Calculated properties

anatase TiO$_{2}$(001) with a terminal hydroxyl coverage of 4.7 OH/nm², reaction OH* + NH3 → NH2* + H2O (surface group's replacement), 1.28 nm² cell by transition-state theory on RPBE//r²SCAN+rVV10 (remark: not checked against measurements; a barrierless path may exist; the barrier may be largely the molecule's release from another site) => common logarithm of the barrier-crossing frequency per free site, in s⁻¹, from the gas at 1 Torr and 100 °C -15.2, common logarithm of the barrier-crossing frequency per free site, in s⁻¹, from the gas at 1 Torr and 200 °C -11.6, common logarithm of the barrier-crossing frequency per free site, in s⁻¹, from the gas at 1 Torr and 300 °C -9.1, common logarithm of the barrier-crossing frequency per free site, in s⁻¹, from the gas at 1 Torr and 400 °C -7.4
Si(100)-(2×1) fully covered by NH$_{2}$–Si–Si–H dimers, all oriented the same way within the row, etch step (*Si)2(*SiH)Si(NH2) + HBr(g) → (*Si)2SiBr(NH2) + *SiH2 (HBr breaking the Si-Si dimer bond), 1.18 nm² cell by transition-state theory on HSE06-D3(BJ)//r²SCAN+rVV10 with a ωB97M-V cluster correction (remark: r2SCAN+rVV10 missed its lab check on barriers; a higher saddle may lie on the way) => log10 of the elementary-step rate per free surface site in s⁻¹ from the gas at p = 1 Torr and T = 250 °C -3.3, log10 of the elementary-step rate per free surface site in s⁻¹ from the gas at p = 1 Torr and T = 600 °C -0.7
clean GaAs(110) surface, reaction NH2N(CH3)2(g) → NH2* + N(CH3)2* (dissociative adsorption; NH2 goes to the As atom and N(CH3)2 to the Ga atom) at two bonded surface atoms (bare Ga and bare As), 1.35 nm² cell by transition-state theory on RPBE//r²SCAN+rVV10 (remark: r2SCAN+rVV10 missed its lab check on barriers; a spin crossing wasn't calculated) => common logarithm of the barrier-crossing frequency per free site, in s⁻¹, from the gas at 1 Torr and 400 °C -7.6, common logarithm of the barrier-crossing frequency per free site, in s⁻¹, from the gas at 1 Torr and 550 °C -6.0, common logarithm of the barrier-crossing frequency per free site, in s⁻¹, from the gas at 1 Torr and 700 °C -4.8, log10 of the surface reaction rate constant in s⁻¹, starting from the adsorbed state, at 400 °C 1.8, log10 of the surface reaction rate constant in s⁻¹, starting from the adsorbed state, at 550 °C 4.0, log10 of the surface reaction rate constant in s⁻¹, starting from the adsorbed state, at 700 °C 5.5
a-Si$_{3}$N$_{4}$ slab carrying 4.3 F and 4.3 NH per nm² of surface, etch step H(g) → H (on the site's neighbour N), with none of the surface's bonds parted (the first reaction of H• near the Si-N back bond (to *NH) of (*N)2(*NH)SiF), near the site: one N that starts bonded to H at 1.01, Si at 1.69 and Si at 1.71 Å, 1.16 nm² cell by transition-state theory on r²SCAN+rVV10 (remark: this method missed its lab check on barriers; another bond may react more easily; its edge-sharing tetrahedra may be unusually reactive; one patch of a glass that a learned potential made; one site of one small amorphous model; semilocal DFT tends to lower or remove radicals' barriers; the surface is metastable, as it has a lower form) => log10 of the elementary-step rate per free surface site in s⁻¹ from the gas at p = 1 Torr and T = 25 °C -6.9, log10 of the elementary-step rate per free surface site in s⁻¹ from the gas at p = 1 Torr and T = 250 °C -1.9, log10 of the elementary-step rate per free surface site in s⁻¹ from the gas at p = 1 Torr and T = 600 °C 0.8
adsorbate-free diamond(100)-(2×1) with symmetric dimers, etch step CHF3(g) → CF2 (near the surface, with no covalent bond to it) + F (on 1 C) + H (on 1 C) (CHF3 breaking its C-F bond), 1.01 nm² cell by transition-state theory on r²SCAN+rVV10 (remark: not checked against measurements; other bonds change too; r2SCAN+rVV10's magnetism here may be an artefact) => log10 of the elementary-step rate per free surface site in s⁻¹ from the gas at p = 1 Torr and T = 25 °C -21.5, log10 of the elementary-step rate per free surface site in s⁻¹ from the gas at p = 1 Torr and T = 250 °C -11.5, log10 of the elementary-step rate per free surface site in s⁻¹ from the gas at p = 1 Torr and T = 600 °C -5.9, log10 k (k in s⁻¹, reaction from the adsorbed state, 25 °C) -14.9, log10 k (k in s⁻¹, reaction from the adsorbed state, 250 °C) -3.5, log10 k (k in s⁻¹, reaction from the adsorbed state, 600 °C) 2.6
Ge(111) with one Br on each top Ge atom, etch step (*Ge)3GeBr + HF(g) → (*Ge)3GeF + HBr(g) (HF replacing Br), 1.25 nm² cell by transition-state theory on HSE06-D3(BJ)//r²SCAN+rVV10 (remark: r2SCAN+rVV10 missed its lab check on barriers; a higher saddle may lie on the way) => log10 of the gas-surface reaction rate per open site in s⁻¹ at 1 Torr and 25 °C, gas phase as the initial state -21.1, log10 of the gas-surface reaction rate per open site in s⁻¹ at 1 Torr and 250 °C, gas phase as the initial state -10.9, log10 of the gas-surface reaction rate per open site in s⁻¹ at 1 Torr and 600 °C, gas phase as the initial state -5.3, log10 of the surface reaction rate constant in s⁻¹ at 25 °C, from the adsorbed state -15.1, log10 of the surface reaction rate constant in s⁻¹ at 250 °C, from the adsorbed state -3.9
(11$\bar{2}$0) surface of α-AlF$_{3}$, ligand transfer F* + B(CH3)3 → CH3* + BF(CH3)2, which hands CH3 to a top Al atom (originally bonded to 5 F), 1.39 nm² cell by transition-state theory on HSE06-D3(BJ)//r²SCAN+rVV10 (remark: r2SCAN+rVV10 missed its lab check on barriers; the products lie above the transition state) => log10 of the gas-surface reaction rate per open site in s⁻¹ at 1 Torr and 150 °C, gas phase as the initial state 1.4, log10 of the gas-surface reaction rate per open site in s⁻¹ at 1 Torr and 250 °C, gas phase as the initial state 1.1, log10 of the gas-surface reaction rate per open site in s⁻¹ at 1 Torr and 350 °C, gas phase as the initial state 0.9, log10 of the surface reaction rate constant in s⁻¹ at 150 °C, from the adsorbed state 9.7, log10 of the surface reaction rate constant in s⁻¹ at 250 °C, from the adsorbed state 10.6, log10 of the surface reaction rate constant in s⁻¹ at 350 °C, from the adsorbed state 11.2
SiO$_{2}$(101) (α-cristobalite, 4.9 single silanols/nm²), reaction O-BEt2* + NH3 → O-BEt(NH2)* + C2H6 (co-reactant's ligand exchange; following O-H* + BEt3 → O-BEt2* + C2H6; the grafted B is bonded to one O of the surface), 1.63 nm² cell by transition-state theory on RPBE//r²SCAN+rVV10 (remark: r2SCAN+rVV10 missed its lab check on barriers) => common logarithm of the reaction rate in s⁻¹ per open site under 1 Torr of reactant gas at 100 °C -14.7, common logarithm of the reaction rate in s⁻¹ per open site under 1 Torr of reactant gas at 200 °C -11.4, common logarithm of the reaction rate in s⁻¹ per open site under 1 Torr of reactant gas at 300 °C -9.2, common logarithm of the reaction rate in s⁻¹ per open site under 1 Torr of reactant gas at 400 °C -7.6, base-10 logarithm of the forward reaction rate constant (s⁻¹) from the adsorbed complex at 100 °C -7.3, base-10 logarithm of the forward reaction rate constant (s⁻¹) from the adsorbed complex at 200 °C -3.2
bare bixbyite In2O3(111), ligand transfer O* + SOF2 → O-SOF* + F*, which hands F to a top In atom (originally bonded to 5 O), 1.78 nm² cell by transition-state theory on r²SCAN+rVV10 (remark: not checked against measurements; a higher saddle may lie on the way) => log10 of the gas-surface reaction rate per open site in s⁻¹ at 1 Torr and 250 °C, gas phase as the initial state 1.6, log10 of the gas-surface reaction rate per open site in s⁻¹ at 1 Torr and 350 °C, gas phase as the initial state 1.5
clean gold (111) surface, reaction N2H4 → NH2* + NH2* (dissociative adsorption), 1.16 nm² cell by transition-state theory on r²SCAN+rVV10 (remark: this method missed its lab check on barriers) => common logarithm of the barrier-crossing frequency per free site, in s⁻¹, from the gas at 1 Torr and 200 °C -3.2, common logarithm of the barrier-crossing frequency per free site, in s⁻¹, from the gas at 1 Torr and 300 °C -2.2, common logarithm of the barrier-crossing frequency per free site, in s⁻¹, from the gas at 1 Torr and 400 °C -1.5, log10 of the surface reaction rate constant in s⁻¹, starting from the adsorbed state, at 100 °C -4.9, log10 of the surface reaction rate constant in s⁻¹, starting from the adsorbed state, at 200 °C -1.2, log10 of the surface reaction rate constant in s⁻¹, starting from the adsorbed state, at 300 °C 1.2
AlN(10-10), with one NH2 on each top Al and one H on each top N, reaction N-AlMeCl* + H → N-AlCl* + CH4 (ligand's removal by a hydrogen atom; following N-H* + AlMe2Cl → N-AlMeCl* + CH4; the grafted Al is bonded to one N and one NH2 of the surface), 0.93 nm² cell by transition-state theory on rev-vdW-DF2//r²SCAN+rVV10 (remark: not checked against measurements) => common logarithm of the reaction rate in s⁻¹ per open site under 1 Torr of reactant gas at 100 °C -2.4, common logarithm of the reaction rate in s⁻¹ per open site under 1 Torr of reactant gas at 200 °C -0.7, common logarithm of the reaction rate in s⁻¹ per open site under 1 Torr of reactant gas at 300 °C 0.4, common logarithm of the reaction rate in s⁻¹ per open site under 1 Torr of reactant gas at 400 °C 1.1
clean InP(110), reaction N2H4 → NHNH2* + H* (dissociative adsorption), 1.47 nm² cell by transition-state theory on ωB97M-V//r²SCAN+rVV10 (remark: r2SCAN+rVV10 missed its lab check on barriers) => common logarithm of the barrier-crossing frequency per free site, in s⁻¹, from the gas at 1 Torr and 400 °C -1.6, log10 of the surface reaction rate constant in s⁻¹, starting from the adsorbed state, at 100 °C -9.7, log10 of the surface reaction rate constant in s⁻¹, starting from the adsorbed state, at 200 °C -5.2, log10 of the surface reaction rate constant in s⁻¹, starting from the adsorbed state, at 300 °C -2.2, log10 of the surface reaction rate constant in s⁻¹, starting from the adsorbed state, at 400 °C -0.2
clean GaSb(110) surface, etch step *SbH + HCl(g) → Cl (on 1 Ga) + *SbH-H (HCl splitting its H-Cl bond; once the site has reacted with 1 HCl), 1.58 nm² cell by transition-state theory on rev-vdW-DF2//r²SCAN+rVV10 (remark: not checked against measurements) => log10 of the elementary-step rate per free surface site in s⁻¹ from the gas at p = 1 Torr and T = 25 °C 1.9, log10 of the elementary-step rate per free surface site in s⁻¹ from the gas at p = 1 Torr and T = 250 °C 2.4, log10 of the elementary-step rate per free surface site in s⁻¹ from the gas at p = 1 Torr and T = 600 °C 2.8, log10 k (k in s⁻¹, reaction from the adsorbed state, 25 °C) 2.6, log10 k (k in s⁻¹, reaction from the adsorbed state, 250 °C) 7.1, log10 k (k in s⁻¹, reaction from the adsorbed state, 600 °C) 9.6
pristine α-Al$_{2}$O$_{3}$(1$\bar{1}$02), etch step Cl2(g) → Cl (on 1 Al) + Cl (on 1 O) (Cl2 breaking its Cl-Cl bond), 1.22 nm² cell by transition-state theory on r²SCAN+rVV10 (remark: not checked against measurements; a lower path may exist) => log10 of the elementary-step rate per free surface site in s⁻¹ from the gas at p = 1 Torr and T = 250 °C 4.3, log10 of the elementary-step rate per free surface site in s⁻¹ from the gas at p = 1 Torr and T = 600 °C 3.5, log10 k (k in s⁻¹, reaction from the adsorbed state, 25 °C) 3.7, log10 k (k in s⁻¹, reaction from the adsorbed state, 250 °C) 7.3, log10 k (k in s⁻¹, reaction from the adsorbed state, 600 °C) 9.2
HfOF$_{2}$ (amorphous), ligand transfer F* + SiCl2(CH3)2 → Cl* + SiFCl(CH3)2, which hands Cl to a top Hf atom (originally bonded to 6 F), 1.39 nm² cell by transition-state theory on rev-vdW-DF2//r²SCAN+rVV10 (remark: r2SCAN+rVV10 missed its lab check on barriers; one site of one small amorphous model; the barrier may be largely the molecule's release from another site) => log10 of the gas-surface reaction rate per open site in s⁻¹ at 1 Torr and 150 °C, gas phase as the initial state -3.9, log10 of the gas-surface reaction rate per open site in s⁻¹ at 1 Torr and 250 °C, gas phase as the initial state -3.2, log10 of the gas-surface reaction rate per open site in s⁻¹ at 1 Torr and 350 °C, gas phase as the initial state -2.6, log10 of the surface reaction rate constant in s⁻¹ at 150 °C, from the adsorbed state 0.7, log10 of the surface reaction rate constant in s⁻¹ at 250 °C, from the adsorbed state 2.8, log10 of the surface reaction rate constant in s⁻¹ at 350 °C, from the adsorbed state 4.2
H-passivated GaN(0001), except at the reaction site, reaction N2H4(g) + C2H5* → N2H3* + C2H6(g) (exchange with a surface group; the molecule's H atom bonds to the surface group's C atom, and the rest of the molecule stays on the surface) at a surface Ga atom, H on three top atoms in four, a neighbouring Ga bears H, 1.05 nm² cell by transition-state theory on rev-vdW-DF2//r²SCAN+rVV10 (remark: not checked against measurements; the barrier may be largely the molecule's release from another site) => common logarithm of the barrier-crossing frequency per free site, in s⁻¹, from the gas at 1 Torr and 700 °C 3.1, common logarithm of the barrier-crossing frequency per free site, in s⁻¹, from the gas at 1 Torr and 900 °C 2.9, common logarithm of the barrier-crossing frequency per free site, in s⁻¹, from the gas at 1 Torr and 1100 °C 2.8, log10 of the surface reaction rate constant in s⁻¹, starting from the adsorbed state, at 700 °C 6.1, log10 of the surface reaction rate constant in s⁻¹, starting from the adsorbed state, at 900 °C 7.2, log10 of the surface reaction rate constant in s⁻¹, starting from the adsorbed state, at 1100 °C 8.1
otherwise clean GaN(10$\bar{1}$0) surface, reaction NH3(g) + CH3* → NH2* + CH4(g) (exchange with a surface group; the molecule's H atom bonds to the surface group's C atom, and the rest of the molecule stays on the surface) at a surface B atom next to N, a neighbouring N bears H, 1.32 nm² cell by transition-state theory on ωB97M-V//r²SCAN+rVV10 (remark: not checked against measurements) => common logarithm of the barrier-crossing frequency per free site, in s⁻¹, from the gas at 1 Torr and 700 °C 0.5, common logarithm of the barrier-crossing frequency per free site, in s⁻¹, from the gas at 1 Torr and 900 °C 0.9, common logarithm of the barrier-crossing frequency per free site, in s⁻¹, from the gas at 1 Torr and 1100 °C 1.2, log10 of the surface reaction rate constant in s⁻¹, starting from the adsorbed state, at 700 °C 3.6, log10 of the surface reaction rate constant in s⁻¹, starting from the adsorbed state, at 900 °C 5.3, log10 of the surface reaction rate constant in s⁻¹, starting from the adsorbed state, at 1100 °C 6.5
H-terminated InN(0001)-(2×2) with N adatoms, reaction GeH4(g) + H* → GeH3* + H2(g) (exchange with a surface group; the molecule's H atom bonds to the surface group's H atom, and the rest of the molecule stays on the surface) at a surface N adatom, 1.30 nm² cell by transition-state theory on RPBE//r²SCAN+rVV10 (remark: not checked against measurements) => common logarithm of the barrier-crossing frequency per free site, in s⁻¹, from the gas at 1 Torr and 400 °C -10.1, common logarithm of the barrier-crossing frequency per free site, in s⁻¹, from the gas at 1 Torr and 550 °C -7.7, common logarithm of the barrier-crossing frequency per free site, in s⁻¹, from the gas at 1 Torr and 700 °C -6.0
fluorinated m-ZrO$_{2}$($\bar{1}$11), F areal density 18.0 × 10¹⁴ cm⁻², ligand transfer F* + SiCl3(CH3) → Cl* + SiFCl2(CH3), which hands Cl to a top Zr atom (originally bonded to 5 F and 3 O), 1.33 nm² cell by transition-state theory on r²SCAN+rVV10 (remark: this method missed its lab check on barriers; a higher saddle may lie on the way; the starting site has a lower form; the surface is metastable, as it has a lower form) => log10 of the gas-surface reaction rate per open site in s⁻¹ at 1 Torr and 150 °C, gas phase as the initial state -4.2, log10 of the gas-surface reaction rate per open site in s⁻¹ at 1 Torr and 250 °C, gas phase as the initial state -3.4, log10 of the gas-surface reaction rate per open site in s⁻¹ at 1 Torr and 350 °C, gas phase as the initial state -2.7, log10 of the surface reaction rate constant in s⁻¹ at 150 °C, from the adsorbed state 1.6, log10 of the surface reaction rate constant in s⁻¹ at 250 °C, from the adsorbed state 3.5, log10 of the surface reaction rate constant in s⁻¹ at 350 °C, from the adsorbed state 4.7
hydroxylated rutile SnO$_{2}$(110) (4.7 terminal OH nm⁻², 4.7 bridging OH nm⁻²), reaction O-H* + SnBr4 → O-SnBr3* + HBr (first ligand exchange), 1.29 nm² cell by transition-state theory on r²SCAN+rVV10 (remark: this method missed its lab check on barriers; a lower path may exist; sensitive to the slab's thickness) => common logarithm of the barrier-crossing frequency per free site, in s⁻¹, from the gas at 1 Torr and 100 °C -6.7, common logarithm of the barrier-crossing frequency per free site, in s⁻¹, from the gas at 1 Torr and 200 °C -5.3, common logarithm of the barrier-crossing frequency per free site, in s⁻¹, from the gas at 1 Torr and 300 °C -4.3, common logarithm of the barrier-crossing frequency per free site, in s⁻¹, from the gas at 1 Torr and 400 °C -3.6, log10 of the surface reaction rate constant in s⁻¹, starting from the adsorbed state, at 100 °C -1.9, log10 of the surface reaction rate constant in s⁻¹, starting from the adsorbed state, at 200 °C 1.2
chlorine-passivated germanium (001) surface with 2×1 periodicity, reaction GeCl2(g) + Cl* → GeCl3* (insertion in a surface bond) at a surface Sn atom next to Ge, 2.56 nm² cell by transition-state theory on r²SCAN+rVV10 (remark: not checked against measurements) => common logarithm of the barrier-crossing frequency per free site, in s⁻¹, from the gas at 1 Torr and 300 °C 1.4, common logarithm of the barrier-crossing frequency per free site, in s⁻¹, from the gas at 1 Torr and 400 °C 1.3, common logarithm of the barrier-crossing frequency per free site, in s⁻¹, from the gas at 1 Torr and 500 °C 1.3, log10 of the surface reaction rate constant in s⁻¹, starting from the adsorbed state, at 300 °C 9.8, log10 of the surface reaction rate constant in s⁻¹, starting from the adsorbed state, at 400 °C 10.2, log10 of the surface reaction rate constant in s⁻¹, starting from the adsorbed state, at 500 °C 10.5
LaCl$_{3}$(10$\bar{1}$0) slab, ligand transfer Cl* + Hhfac → hfac* + HCl, which hands hfac to a top La atom (originally bonded to 8 Cl), 1.96 nm² cell by transition-state theory on r²SCAN+rVV10 (remark: this method missed its lab check on barriers; the products lie above the transition state) => log10 of the gas-surface reaction rate per open site in s⁻¹ at 1 Torr and 150 °C, gas phase as the initial state 4.3, log10 of the gas-surface reaction rate per open site in s⁻¹ at 1 Torr and 250 °C, gas phase as the initial state 3.5, log10 of the gas-surface reaction rate per open site in s⁻¹ at 1 Torr and 350 °C, gas phase as the initial state 3.0, log10 of the surface reaction rate constant in s⁻¹ at 150 °C, from the adsorbed state 6.6, log10 of the surface reaction rate constant in s⁻¹ at 250 °C, from the adsorbed state 7.8, log10 of the surface reaction rate constant in s⁻¹ at 350 °C, from the adsorbed state 8.7
amorphous Si2N2O with 1.7 NH2, 3.4 OH and 3.4 NH per nm², reaction NH2* + MeOH → OMe* + NH3 (surface group's replacement), 1.18 nm² cell by transition-state theory on HSE06-D3(BJ)//r²SCAN+rVV10 (remark: not checked against measurements; its edge-sharing tetrahedra may be unusually reactive; one patch of a glass that a learned potential made) => common logarithm of the reaction rate in s⁻¹ per open site under 1 Torr of reactant gas at 100 °C -4.4, common logarithm of the reaction rate in s⁻¹ per open site under 1 Torr of reactant gas at 200 °C -3.2, common logarithm of the reaction rate in s⁻¹ per open site under 1 Torr of reactant gas at 300 °C -2.4, common logarithm of the reaction rate in s⁻¹ per open site under 1 Torr of reactant gas at 400 °C -1.9
amorphous ZrF4, ligand transfer F* + SiHCl(CH3)2 → Cl* + SiHF(CH3)2, which hands Cl to a top Zr atom (originally bonded to 6 F), 1.39 nm² cell by transition-state theory on RPBE//r²SCAN+rVV10 (remark: r2SCAN+rVV10 missed its lab check on barriers; one site of one small amorphous model) => log10 of the gas-surface reaction rate per open site in s⁻¹ at 1 Torr and 150 °C, gas phase as the initial state -11.8, log10 of the gas-surface reaction rate per open site in s⁻¹ at 1 Torr and 250 °C, gas phase as the initial state -9.5, log10 of the gas-surface reaction rate per open site in s⁻¹ at 1 Torr and 350 °C, gas phase as the initial state -7.9
clean m-HfO$_{2}$($\bar{1}$11), reaction H2 → H* + H* (dissociative adsorption), 1.31 nm² cell by transition-state theory on r²SCAN+rVV10 (remark: this method missed its lab check on barriers) => common logarithm of the reaction rate in s⁻¹ per open site under 1 Torr of reactant gas at 100 °C -3.6, common logarithm of the reaction rate in s⁻¹ per open site under 1 Torr of reactant gas at 200 °C -2.1, common logarithm of the reaction rate in s⁻¹ per open site under 1 Torr of reactant gas at 300 °C -1.2, common logarithm of the reaction rate in s⁻¹ per open site under 1 Torr of reactant gas at 400 °C -0.5, base-10 logarithm of the forward reaction rate constant (s⁻¹) from the adsorbed complex at 100 °C 2.5
bare rutile GeO2(110), etch step SOCl2(g) → Cl (on 1 Ge) + SOCl (on 1 Ge and 1 O) (SOCl2 breaking its S-Cl bond), 1.07 nm² cell by transition-state theory on HSE06-D3(BJ)//r²SCAN+rVV10 (remark: not checked against measurements; sensitive to the slab's thickness) => log10 of the elementary-step rate per free surface site in s⁻¹ from the gas at p = 1 Torr and T = 600 °C 4.2, log10 k (k in s⁻¹, reaction from the adsorbed state, 25 °C) 7.9, log10 k (k in s⁻¹, reaction from the adsorbed state, 250 °C) 9.8, log10 k (k in s⁻¹, reaction from the adsorbed state, 600 °C) 10.8
fluorinated wurtzite ZnO(10-10), with 11.9 F per nm², ligand transfer F* + WCl6 → Cl* + WFCl5, which hands Cl to a top Zn atom (originally bonded to 4 F and 1 O), 1.34 nm² cell by transition-state theory on rev-vdW-DF2//r²SCAN+rVV10 (remark: r2SCAN+rVV10 missed its lab check on barriers; the surface is metastable, as it has a lower form) => log10 of the gas-surface reaction rate per open site in s⁻¹ at 1 Torr and 150 °C, gas phase as the initial state -2.4, log10 of the gas-surface reaction rate per open site in s⁻¹ at 1 Torr and 250 °C, gas phase as the initial state -1.8, log10 of the gas-surface reaction rate per open site in s⁻¹ at 1 Torr and 350 °C, gas phase as the initial state -1.4, log10 of the surface reaction rate constant in s⁻¹ at 150 °C, from the adsorbed state 5.1, log10 of the surface reaction rate constant in s⁻¹ at 250 °C, from the adsorbed state 6.5, log10 of the surface reaction rate constant in s⁻¹ at 350 °C, from the adsorbed state 7.4
H-terminated Si$_{0.5}$Ge$_{0.5}$(100)-(2×1) with one H per dimer atom, etch step (*Ge)2(*SiH)Ge• + SF6(g) → (*Ge)2(*SiH)GeF + SF5(g) (the dangling bond taking F from SF6), 1.22 nm² cell by transition-state theory on RPBE//r²SCAN+rVV10 (remark: r2SCAN+rVV10 missed its lab check on barriers; one random arrangement of the alloy; semilocal DFT tends to lower or remove radicals' barriers) => log10 of the elementary-step rate per free surface site in s⁻¹ from the gas at p = 1 Torr and T = 25 °C 0.5, log10 of the elementary-step rate per free surface site in s⁻¹ from the gas at p = 1 Torr and T = 250 °C 1.9, log10 of the elementary-step rate per free surface site in s⁻¹ from the gas at p = 1 Torr and T = 600 °C 2.9